DFT results

CuBa (space group R-3m, rhombohedral), Sr-on-Ba substitution (Sr_Ba), 1/14 substitution | DFT-HSE06 | DOS within ~0.4 eV of E_F 0.627 states/eV per atom
NiPtPd4Ge3 (space group P1, triclinic), neutral Pt on the Ge site (Pt_Ge) (site 3 of 3), supercell size: 27 atoms | DFT-PBEsol | DOS within ~0.4 eV of E_F 0.474 states/eV per atom
MgLa14Bi (space group P4/mmm), neutral La vacancy (site 5 of 5), 32-atom cell | DFT (LDA) | DOS within ~0.4 eV of E_F 1.331 states/eV per atom
Zn5NiSc6 (space group Cmmm, orthorhombic) | r2SCAN+rVV10 | DOS within ~0.4 eV of E_F 0.677 states/eV per atom
HfNb2IrO8 (space group Cmmm) | BLYP | DOS within ~0.4 eV of E_F 0.145 states/eV per atom
Au4HfMg3 (space group P4/mmm, tetragonal) | mBEEF | DOS within ~0.4 eV of E_F 0.436 states/eV per atom
CaRuO3 (space group Cmcm) | DFT-r2SCAN | DOS within ~0.4 eV of E_F 0.640 states/eV per atom
Al8Fe5 (space group I-43m, cubic), Sb-on-Al substitution (Sb_Al) (12-fold site), 1/16 substitution | DFT-HSE06 | DOS within ~0.4 eV of E_F 0.265 states/eV per atom | spin polarization around the Fermi energy -0.12 % | largest local spin magnetic moment μ_spin 2.620 μB